DFT results

Compound & Space group & Case & Theory & Remark & Result \\
\hline
monoclinic ZrO$_{2}$ & - & complex of a substitutional Ga impurity at the Zr site and a substitutional F impurity at the O site, charge -1, spin 1/2, on the O site with 3 Zr at a mean 2.09 Å, about C1 symmetry, nucleus: F with 2 Zr at 2.09 to 2.21 Å, part of the defect, 2.43 Å from the atom with the most spin & hybrid DFT (HSE06) & this charge is never the stable one; in a test radical the isotropic part was over 25% off the all-electron value & ¹⁹F isotropic hyperfine interaction A$_{iso}$ 453 MHz; anisotropic hf coupling A$_{aniso}$ of ¹⁹F (A∥ = A$_{iso}$ + 2A_aniso) 32.8 MHz \\
o-HfO$_{2}$ & Pca2$_{1}$ & complex of a substitutional La impurity at the Hf site and a substitutional F impurity at the O site, charge +1, spin 1/2, on the O site with 3 Hf at a mean 2.10 Å, about C1 symmetry, nucleus: F with 2 Hf at 2.11 to 2.18 Å and 1 La at 2.46 Å, part of the defect, 3.41 Å from the atom with the most spin & DD-PBE0 on HSE06 geometries & a lower, rearranged state exists; the electron may be partly the host's own & ¹⁹F isotropic hyperfine interaction A$_{iso}$ 0.39 MHz; anisotropic hf coupling A$_{aniso}$ of ¹⁹F (A∥ = A$_{iso}$ + 2A_aniso) 1.32 MHz; Voronoi spin population of the atom 0.000 electrons \\
HfSiO4 & I41/amd & F on O's site next to interstitial H, charge -1, spin 1/2, about C1 symmetry, nucleus: F with 1 Si at 1.98 Å, 1 H at 2.03 Å and 2 Hf at 2.25 to 2.26 Å, part of the defect, 2.26 Å from the atom with the most spin & DD-PBE0 on HSE06 geometries & this charge is never the stable one & ¹⁹F isotropic hyperfine interaction A$_{iso}$ 3.60 MHz; anisotropic hf coupling A$_{aniso}$ of ¹⁹F (A∥ = A$_{iso}$ + 2A_aniso) 18.2 MHz; Voronoi spin population of the atom 0.028 electrons \\
ordered Hf$_{0.5}$Zr$_{0.5}$O$_{2}$ & Pc & complex of a substitutional Sc impurity at the Hf site and a substitutional F impurity at the O site, polar orthorhombic phase, Hf and Zr in alternate (001) planes, charge -1, spin 1/2, on the O site with 2 Hf and 1 Zr at a mean 2.11 Å, about C1 symmetry, nucleus: F with 1 Sc at 2.13 Å, 1 Hf at 2.24 Å and 1 Zr at 2.34 Å, part of the defect, 2.34 Å from the atom with the most spin & r2SCAN on HSE06 geometries & in a test radical the isotropic part was over 25% off the all-electron value & ¹⁹F isotropic hyperfine interaction A$_{iso}$ 29.9 MHz; anisotropic hf coupling A$_{aniso}$ of ¹⁹F (A∥ = A$_{iso}$ + 2A_aniso) 4.72 MHz \\